Calculated properties

When MoCl5 adsorbed on a full inhibitor layer of bis(dimethylamino)dimethylsilane (bound by SiMe2(NMe2)2 + H* → SiC4H12N* + C2H7N; 2.0 per nm²), less one molecule per cell, on non-crystalline TiO₂ with 4.1 surface OH groups per square nanometer (1.46 nm² cell, gas at 10 Pa) is calculated with transition-state theory on HSE06-D3(BJ)//r2SCAN+rVV10 (remark: not checked against measurements; one patch of a glass that a learned potential made; with estimated vibrations), the log10(θ) at adsorption-desorption equilibrium for the intact molecule, 400 °C, reactions ignored is -1.4. We ran r²SCAN on B on Si's site next to a vacancy of Si in 4H-SiC (space group P63mc) (on the hexagonal site of Si and the hexagonal site of Si, net spin 2 μB at charge -1 and 3 μB at charge -2, in a metastable form at charge -1) (remark: may be a broken-symmetry spin state; the spin is unsure; the pair isn't bound at some charges; such values missed their lab check) and found that its reorganization energy in charge state -1, from the optimized geometry of charge state -2 is 0.21 eV, its Huang–Rhys factor in charge state -1, starting from the geometry of charge state -2 is 2.9, its effective phonon energy at charge -1, -1/-2 configuration coordinate is 56 meV, its reorganization energy in charge state -2, from the optimized geometry of charge state -1 is 0.21 eV, its Huang–Rhys factor in charge state -2, starting from the geometry of charge state -1 is 2.9 and its effective phonon energy at charge -2, -1/-2 configuration coordinate is 56 meV. We ran r2SCAN with half a core hole on an O atom (neighbours In at 2.06 Å (which has 4 O), Zn at 2.16 Å (5 O), In at 2.21 Å (6 O), In at 2.24 Å (6 O)) in InGaZnO₄ in the amorphous phase (defect-free, quenched sample 8, 1 eV broadening, energy scale calibrated to ZnO's measured peak) (remark: such values missed their lab check; a learned potential made the glass) and found that its E_onset (O K-edge, σ = 0.25 Mb) is 531.23 eV, its absorption-weighted mean photon energy ⟨E⟩ at the O K edge from 528 to 548 eV is 538.41 eV, its position of the 1st of 2 absorption peaks at the O K edge is 533.1 eV and its position of the 2nd of 2 oxygen K-edge absorption peaks is 537.7 eV. When adsorbed CNH₂ on Si-terminated tetragonal WSi₂(112) is calculated with rev-vdW-DF2 (remark: this method missed its lab check), the reaction energy to form it from the gases CH₄, NH₃ and H₂ is 1.58 eV. When the (111) coherent twin boundary in cubic Si (space group Fd-3m) (with 2×10²⁰ free holes per cm³) is calculated with HSE06 on r2SCAN geometries (remark: not checked against measurements; the cell has little or no gap), the fault energy per unit area is 17.9 mJ/m². We ran transition-state theory on rev-vdW-DF2//r2SCAN+rVV10 on tetraisopropoxohafnium adsorbed on a full inhibitor layer of bis(dimethylamino)dimethylsilane (bound by SiMe2(NMe2)2 + H* → SiC4H12N* + C2H7N; 2.1 per nm²), less one molecule per cell, on non-crystalline SiO₂ with 4.1 surface OH groups per square nanometer (1.45 nm² cell, gas at 10 Pa) (remark: not checked against measurements; crowded by its periodic images; one patch of a glass that a learned potential made; the reference layer relaxed to a lower form; the slab has a lower form; with estimated vibrations) and found that its log10(θ) at adsorption-desorption equilibrium for the intact molecule, 250 °C, reactions ignored is -6.5. When interstitial F in bixbyite In2O3 (space group Ia-3) (charge -1, atom: F with 4 In at 2.23 to 2.44 Å and 6 O at 2.45 to 2.55 Å, part of the defect) is calculated with r2SCAN ΔSCF (remark: such values missed their lab check, which had only other elements), the F 1s BE shift referenced to the fluorine-on-oxygen defect with charge +1 is -2.14 eV, the initial-state contribution to the F 1s core-level shift relative to substitutional F on the O site in charge state +1 is -2.32 eV and the core-hole screening contribution to the F 1s binding-energy shift with respect to substitutional F_O with charge +1 is 0.18 eV. We ran vdW-DF2 on Rh(111) with adsorbed WCl₅ and no other surface species or termination layer (coverage 1.01 per nm², reacted: split into WCl4 (on Rh) and Cl (on Rh), 1 W-Cl bond opened) (remark: the same calculation in r2SCAN+rVV10 missed its lab check; the clean slab may have lower forms; other products may be lower) and found that its energy of reactive adsorption from the gas phase, negative for exothermic adsorption is -2.98 eV. When HNMe2 adsorbed on bare monoclinic HfO2(001) (coverage 0.95 per nm², intact) is calculated with rev-vdW-DF2//r2SCAN+rVV10 (remark: the surface is metastable, as it has a lower form), the ΔE_ads (negative means binding) is -1.53 eV. When a freestanding (100)-oriented ZrO₂ thin film 6 cation layers thick, cut from the ferroelectric orthorhombic Pca2_1 phase (polar axis c, with 1 HCl taken up on each face per 26 Å² cell) is calculated with one-shot HSE06 on r2SCAN+rVV10 orbitals and geometries (remark: not checked against measurements; sensitive to the arrangement of H; the k-mesh can miss a band edge), the two-surface average ionization energy (IE) is 8.50 eV, the electron affinity averaged over both surfaces is 3.48 eV and the computed band gap Eg (counting any surface states) is 5.02 eV. When the reaction N-H* + Ru(cymene)(chd) → N-Ru(cymene)(chd·H)* (Ru(cymene)(chd) = (1,3-cyclohexadiene)(p-cymene)ruthenium) at a full inhibitor layer of acetylacetone (enol) (bound by Hacac + NH2* → C5H7O2* + NH3; 3.4 per nm²), less one molecule per cell, on a-Si₃N₄ with 4.3 NH₂/nm² and 4.3 NH/nm² (1.16 nm² cell) is calculated with HSE06-D3(BJ)//r2SCAN+rVV10 (remark: not checked against measurements; a higher saddle may lie on the way; a spectator ligand has slipped on or left its metal; crowded by its periodic images; from a constrained structure, not a true saddle; its edge-sharing tetrahedra may be unusually reactive; one patch of a glass that a learned potential made; the slab has a lower form), the reaction barrier from the adsorbed state is 4.93 eV. When C hopping between interstitial positions in cubic Nb (space group Im-3m) (under 1 bar each of CH4 and H2, as if the solution stayed dilute and no compound formed) is calculated with r2SCAN+rVV10 + harmonic transition-state theory on rescaled r2SCAN geometries and vibrations (remark: the same calculation in r2SCAN missed its lab check on diffusivities; beyond the dilute limit, so only a formal value), the log₁₀ of the permeability Φ (atoms m⁻¹ s⁻¹) at 100 °C is 12.4, the log₁₀ of the permeability Φ (atoms m⁻¹ s⁻¹) at 400 °C is 19.3 and the log₁₀ of the permeability Φ (atoms m⁻¹ s⁻¹) at 800 °C is 22.7. When the gas-phase reaction F2 → 2 F is calculated with a collision-limit estimate on CCSD(T)//PBE0-D3(BJ) with Lindemann falloff (remark: not checked against measurements), the log k upper limit (base 10, k in s⁻¹) at 300 °C and 100 Pa N₂ is -6.0. We ran optB88-vdW//rev-vdW-DF2 on Al(CH₃)₂Cl on Al/Co-terminated CoAl(110) (remark: the same calculation in rev-vdW-DF2 missed its lab check; some starts fell apart, so it may be short-lived) and found that its binding energy to the surface (negative if bound) is -1.54 eV and its formation energy w.r.t. Al(s) + CH₄(g) + HCl(g) + H₂(g) is -1.61 eV. We ran r²SCAN on a Coᵢ center in cubic SrTiO₃ and found that its QTAIM charge of the Co atom with the defect in the +4 charge state is 1.44 e, its QTAIM charge of the Co atom with the defect in the +3 charge state is 1.29 e, its QTAIM charge of the Co atom with the defect in the +2 charge state is 1.03 e and its QTAIM charge of the Co atom with the defect in the +1 charge state is 0.72 e. When the gas-phase reaction Al(CH3CH(CH2)CH3)2Cl → Al(CH3CH(CH2)CH3)2 + Cl is calculated with a collision-limit estimate on r2SCAN-D4//PBE0-D3(BJ) with Lindemann falloff (remark: not checked against measurements), the log k upper limit (base 10, k in s⁻¹) at 300 °C and 100 Pa N₂ is -29.4. We ran optB88-vdW//rev-vdW-DF2 on the reaction Si2H6* → SiH3SiH2* + H* on Si-terminated tetragonal MoSi2(112) precovered with 7.3 O per nm² (1.24 nm² cell) (remark: the same calculation in rev-vdW-DF2 missed its lab check on clean surfaces' barriers; the surface itself rearranges; the layer rearranges into a lower form than its reference; the layer has a lower arrangement that the search missed; counts from the reactant's rearranged layer; may include a further rebuilding of the surface; a lower path may have been missed) and found that its activation energy from the adsorbed reactant is 0.46 eV and its reverse activation barrier from the separately adsorbed products is 1.17 eV. When a free-standing (100) slab, 1.1 nm thick, of cubic Mo (space group Im-3m) (7 atomic layers, with 10.1 N atoms/nm² adsorbed in an ordered layer on the top face) is calculated with PBEsol on rescaled r2SCAN geometries, the largest atomic moment, m_max is 0.23 Bohr magnetons, the lowest site magnetic moment (largest moment taken as positive) is -0.01 Bohr magnetons and the sum of local magnetic moments per 8-atom cell is 0.25 Bohr magnetons. We ran r2SCAN+rVV10//rev-vdW-DF2 on NH₃* + Cl* → NH₂* + HCl* on Si-terminated TaSi₂(10-12) (remark: not checked against measurements) and found that its reaction energy with each species adsorbed separately is 0.84 eV. When the gas-phase reaction Cr(CO)5(PEt3) → Cr(CO)4(PEt3) + CO is calculated with PBE0-D3(BJ) (remark: this method missed its lab check), the enthalpy of bond dissociation at 298 K is 191.6 kJ/mol and the reaction entropy at a temperature of 298 K and a pressure of 1 bar is 175 J/(mol K). When the gas-phase reaction Cd(NEt2)2 → CdH(NEt2) + EtN=CHMe is calculated with ωB97M-V//PBE0-D3(BJ) (remark: not checked against measurements), the heat of reaction at 298 K (ΔH, negative if exothermic) is 53.5 kJ/mol, the Gibbs free energy change of the reaction at 298 K and 1 bar is 1 kJ/mol, the Gibbs free energy change of the reaction at 500 K and 1 bar is -39 kJ/mol and the Gibbs free energy change of the reaction at 700 K and 1 bar is -78 kJ/mol. We ran r2SCAN+rVV10 on a Cᵢ center in wurtzite CdS (remark: the spin is unsure; a lower state may be missing) and found that its C site-projected magnetic moment inside the PAW augmentation sphere, defect charge +1 is 0.23 Bohr magnetons and its C site-projected magnetic moment inside the PAW augmentation sphere, defect charge 0 is 0.61 Bohr magnetons. When the elementary step CH₃C(O)CHCHC(CC)CC* + O* → CH₂C(O)CHCHC(CC)CC* + OH* on Ru(10-11) is calculated with RPBE//rev-vdW-DF2 (remark: the barrier may be too low, as DFT didn't follow the whole path; the barrier may be far too high, as the path may not begin at the reactant's lowest pose), the barrier height from the separately adsorbed reactants is 1.44 eV. When the aqueous reaction H2O + H14Si9 (SMILES [SiH2]1[SiH]2[SiH2][SiH]3[SiH2][SiH]1[SiH2][SiH]3[SiH2]2) → H16OSi9 (SMILES O[SiH]1[SiH2][SiH]2[SiH2][SiH]([SiH3])[SiH2][SiH]1[SiH2]2) (undissociated molecules at 1 mol/L in pure water, no explicit solvent) is calculated with LC-ωPBE-D3(BJ)/SMD//B3LYP-D4 (remark: checked against only a few measurements), the free-energy change ΔG from reactants to products at 25 °C is -26.2 kJ/mol.